Calculated properties

With HSE, we obtain for an O vacancy near the interface of amorphous ZrO2 on amorphous Al2O3 (5.7 Å into the amorphous ZrO2 from interface 1, at a site bonded to 3 Zr) (remark: one site in one model; the glass itself may hold the carrier; a lower structure may be missing; this method missed its lab check; includes rebonding) a vertical level above valence band of amorphous ZrO2 (charge +1 to +2) of 3.13 eV, a relaxation energy after the vertical transition (charge +1 to +2) of 1.09 eV and a mass-weighted displacement ΔQ between the charge states (+2/+1) of 12.5 amu^½ Å.